PBEsol predicts that PtCu (Pm-3m) (remark: doubtful: the cell is unstable against strain in DFT) has a c11 of 216.9 GPa, a c12 of 230.4 GPa and a c44 of 114.0 GPa. PBEsol gives NpB2 (No. 191) an a of 3.020 angstrom, a c lattice constant of 3.957 angstrom, a density ρ of 13.74 g/cm3 and an average nearest-neighbor distance of 2.041 angstrom. When it is measured, a = 3.165, c = 3.975 Å (hexagonal) and the density is 12.47 g/cm³ (hexagonal, theoretical density from lattice). PBEsol gives SnC (No. 186) (uniaxial strain ∥ [11-20]: -1.6%) a cell volume per atom of 15.7 Å3/atom. r2SCAN predicts that HfZrTaO6 (No. 63) has a computed energy band gap of 0.00 eV. r2SCAN predicts that Cs2Hg2Se3 (C2/m) has a cell volume per atom of 36.2 Å3/atom. PBEsol+DMFT gives HfZr2TiO8 (C222) (-1.5% biaxial strain in the (010) plane) a maximum long-time d-shell magnetic moment in the paramagnetic phase of 0.000 μB and an instantaneous d-shell moment (maximum over sites) of 1.156 μB. r2SCAN predicts that Fe6Cu3PdMn2 (No. 123) has a magnetic moment per atom of 2.04 Bohr magnetons per atom. SevenNet-0 (machine-learned potential) predicts that MgScAlTe4 (I-4) (+0.5% uniaxial strain along [110]) has an E(ε) − E(0) of 0.088 meV atom⁻¹ and a σ_uniaxial (tensile > 0) of 0.158 GPa.